First-principles data

the gas-phase reaction WCl5 + HOSiH2OSiH2OH → W(OSiH2OSiH2OH)Cl4 + HCl (second reactant: a molecular model of a pair of neighbouring silanols; surface modeled: silica) was studied in r²SCAN-D4//ωB97X-D3(BJ) (remark: not checked against measurements; a proton relay through the neighboring OH wasn't searched, and can be far lower; strong spin-orbit coupling is left out), where its activation enthalpy at 298 K (from separated reactants, doublet path) equals -26.1 kJ/mol. dissociative electron attachment to gas-phase RhCl$_{2}$ yielding Cl⁻ and RhCl was studied in B2GP-PLYP-D3(BJ)//ωB97X-D3(BJ) (remark: not checked against measurements), where its thermochemical threshold energy at 0 K equals -0.52 eV. Within DFT-LDA, polar orthorhombic (Pca21) HfO$_{2}$ with Mg on 3.12% of the cation sites and compensating vacancies on 1.56% of the O sites (uniform switching with polar-spacer interchange, (111) film, ε$_{biax}$ = -3%, one quasirandom Hf$_{31}$MgO$_{63}$ cell) (remark: not checked against measurements) is found to have a switching barrier of 52.0 meV per formula unit, an energy of the reversed state relative to the start, with the dopants left in place of 34.1 meV per formula unit and a spontaneous polarization (half the charge switched along c) of 58.7 μC/cm². The reaction imidazole → N2C3H3* + H* (by N-H scission) on a-Al$_{2}$O$_{3}$ with a surface OH coverage of 7.2 per nm² (A = 1.11 nm² per cell) was studied in ωB97M-V//r²SCAN+rVV10 (remark: not checked against measurements; one patch of a glass that a learned potential made; the product is barely a minimum; the slab has a lower form), where its reaction energy (from the separated reactants to the adsorbed products) equals 0.14 eV. the perovskite compound SrTiO$_{3}$ ((001) film, -1% epitaxial strain, I4cm structure, pseudocubic cell with a ≤ b) was studied in DFT (PBEsol) (remark: the same calculation in r2SCAN+rVV10 missed its lab check; functionals disagree on how polar it is; the cell is polar, so this may be a frozen ferroelectric's response; r2SCAN+rVV10 missed a lab check of how strain shifts anatase's soft mode; omits the quantum motion that keeps real SrTiO3 non-polar), where its soft-mode frequency along a equals 58 cm-1, its soft-mode frequency along b equals 57 cm-1, its soft-mode frequency along c equals 122 cm-1, its soft-mode share of the ionic permittivity along a equals 0.29, its soft-mode share of the ionic permittivity along b equals 0.31 and its soft-mode share of the ionic permittivity along c equals 0.40. Within ωB97M-V//ωB97X-D3(BJ), the gas-phase release of a singly charged fluorine cation from RuF(CO)$_{3}$⁺ to form Ru(CO)$_{3}$ (remark: not checked against measurements) is found to have a dissociation energy at 0 K of 13.73 eV. Ta occupying Ru sites at a symmetric tilt boundary in CsCl-type RuAl (Σ = 5, boundary plane (310), tilt axis [001]) (solute concentration per unit boundary area: 3.55 nm⁻²) was studied in LAK + Landauer transport (remark: the same calculation in r2SCAN missed its lab check on pure metals' clean boundaries; may not be converged), where its specific resistance added to the clean boundary's equals 0.63 fΩ m², its specific resistance equals 3.20 fΩ m², its mean electron reflection probability equals 80.6 % and its Landauer conductance per area equals 0.2521 ×10¹⁵ S/m². Mo(PF3)4 adsorbed on Si-terminated tetragonal MoSi2(112) was studied in rev-vdW-DF2 (remark: the surface itself rearranges), where its net Bader charge on the adsorbate equals -0.23 e, its work function change on adsorption (one adsorbate per 1.65 nm²) equals 0.56 eV and its highest harmonic wavenumber of the adsorbate equals 857 cm-1. the Cu/Cu via interface, fcc (111) on both sides, with 7.5 O atoms/nm² at the interface (from bottom to top, no twist between close-packed directions, aligned leads) was studied in PBEsol + Landauer transport (remark: the same calculation in r2SCAN missed its lab check on sharp joins of pure metals; an idealized interface), where its specific resistance equals 1.19 fΩ m², its mean electron reflection probability equals 57.0 % and its Landauer conductance per area equals 0.4788 ×10¹⁵ S/m². Within rev-vdW-DF2, the reaction SiF2CH3* → CH3* + SiF2* on Si-terminated C49-TiSi2(021) (axes a < c < b) (remark: not checked against measurements) is found to have a reaction energy (each species adsorbed separately) of -0.18 eV. Within HSE06 on r²SCAN geometries, an O atom (bonded to 1 Ga and 2 Zn at 1.78 to 1.93 Å) in In-Ga-Zn oxide (amorphous, 1:1:4 metal atomic ratio) (pristine structure from quench run 4) (remark: such values missed their lab check; a learned potential made the glass) is found to have a quadrupole coupling C_Q of ¹⁷O of 5.01 MHz. Within r²SCAN+rVV10, the reaction Si2Cl6 → Si2Cl5* + Cl* at a full inhibitor layer of (dimethylamino)trimethylsilane (bound by SiMe3(NMe2) → SiC5H14N* + ½ H2; 2.0 per nm²) on bare (110) face of tungsten (A = 1.48 nm² per cell) (remark: not checked against measurements; from a constrained structure, not a true saddle; the inhibitors move aside, over an unknown barrier; the top may be a constrained point on the way into the layer) is found to have a transition-state energy (relative to the separated reactants) of 0.74 eV and a shift of the transition-state energy by the inhibitor (inhibited less uninhibited surface, each at its best site) of 1.46 eV. Within r²SCAN+rVV10//rev-vdW-DF2, CH$_{3}$C(O)NCH$_{2}$* → CH$_{3}$C(O)NCH* + H* on Rh(111) (remark: not checked against measurements; the slab's lower magnetic state isn't used) is found to have a reaction energy (each species adsorbed separately) of 0.01 eV. Within r²SCAN+SOC + Boltzmann transport with a constant mean free path, Cu$_{2}$BaAs$_{2}$ in No. 139 (crystal structure from r2SCAN) (remark: not checked against measurements) is found to have a transverse orbital magnetoresistance Δρ/ρ (averaged over three axes, with field times mean free path at 100 T nm) of 1.3 %, a transverse orbital magnetoresistance Δρ/ρ (averaged over three axes, with field times mean free path at 1000 T nm) of 36 %, a longitudinal orbital magnetoresistance Δρ/ρ (averaged over three axes, with field times mean free path at 100 T nm) of 0.45 % and a longitudinal orbital magnetoresistance Δρ/ρ (averaged over three axes, with field times mean free path at 1000 T nm) of 9.5 %. Within r²SCAN ΔSCF, a Ga atom (with a share of the trapped electrons; neighbours O at 1.86, 1.88, 1.98 and 2.05 Å; nearest metal In at 2.70 Å; 3.07 Å from the defect) at an O vacancy holding one H (charge -1; as H on metal; the missing O was bonded to 4 In; nearest metals In at 2.1 Å, In at 2.3 Å, In at 2.3 Å, In at 2.6 Å and Ga at 3.1 Å) in amorphous In-Ga oxide (In:Ga = 1:1) (remark: not checked against measurements; a learned potential made the glass; it may ionize in a larger cell; metals trap two of the electrons, and in HSE06 such forms are almost never as stable as charge +1; without the cell's charged background, about 0.2 eV higher per unit of positive charge) is found to have a core-level Ga 2p binding-energy shift (relative to its element's mean in the defect-free film) of -0.46 eV. The reaction Ga-O + HF → Ga-F + H-O of one molecule with one Ga-O bond in vitreous InGaZnO$_{4}$ (at one 1.92 Å bond picked as typical, with the attacked Ga bonded to 5 O, and the leaving O to 1 Ga, 2 Zn and 1 In at angles of 102°, 105° and 109° to the bond) was studied in r²SCAN+rVV10 (remark: a learned potential made the glass; other bonds change too; the molecule falls apart with no barrier; the attacked bond doesn't fully break; includes a lasting rearrangement of the glass), where its zero-point correction to the reaction energy (from the free gas and the empty glass) equals 0.10 eV. gaseous Ru(CNMe) (name: (methyl isocyanide)ruthenium) was studied in ωB97X-D3(BJ), where its zero-point energy equals 1.265 eV and its highest harmonic wavenumber equals 3125 cm-1. Within r²SCAN+rVV10//rev-vdW-DF2, adsorbed MoO$_{2}$Cl$_{2}$ on Si-terminated Mo$_{3}$Si(110) (remark: the same calculation in rev-vdW-DF2 missed its lab check) is found to have an adsorption energy (negative if bound) of -3.19 eV and a formation energy (against Mo(s), HCl(g), H2O(g) and H2(g)) of -3.51 eV. Within optB88-vdW//r²SCAN+rVV10, RuO4 adsorbed on a full inhibitor layer of 1,2,4-triazole (bound by triazole → C2H2N3* + ½ H2; 5.6 per nm²) on bare TiN(100) (1.78 nm² cell) (remark: not checked against measurements) is found to have a molecular adsorption energy (negative if bound) of -0.54 eV. CH$_{3}$NC(CH$_{2}$)NCH$_{2}$* → CH$_{3}$NC(CH$_{2}$)NCH* + H* on Ru(10$\bar{1}$1) was studied in r²SCAN+rVV10//rev-vdW-DF2 (remark: the same calculation in rev-vdW-DF2 missed its lab check), where its activation barrier from the adsorbed reactant equals 0.42 eV. A silicon dopant on a phosphorus site ($\mathrm{Si_{P}}$) in zinc-blende boron phosphide (net charge -1 e) was studied in r2SCAN meta-GGA, where its on-site force constant of Si (in any direction) equals 21.5 eV/Å². diffusion of the Si self-interstitial along the Σ3 (111)[1-10] symmetric tilt grain boundary in fluorite NiSi2 was studied in DFT (PBEsol) (remark: not checked against measurements), where its migration barrier (along [1-10]) equals 0.76 eV and its migration barrier (along [11-2]) equals 0.76 eV. I on Si's site in FeSi-type RuSi in P213 was studied in DD-RSH-CAM, where its distance from the I atom to its nearest neighbour, Ru (charge +3) equals 2.46 Å, its displacement of the I atom from the lattice site (charge +3) equals 0.04 Å, its distance from the I atom to its nearest neighbour, Ru (charge +2) equals 2.48 Å, its displacement of the I atom from the lattice site (charge +2) equals 0.01 Å, its distance from the I atom to its nearest neighbour, Ru (charge +1) equals 2.49 Å and its displacement of the I atom from the lattice site (charge +1) equals 0.03 Å. Within ωB97M(2)//PBE0-D3(BJ), the gas-phase reaction Ti(OMe)3(OtBu) → Ti(OMe)2(OtBu) + OMe (remark: not checked against measurements) is found to have a bond dissociation enthalpy at 298 K of 392.9 kJ/mol.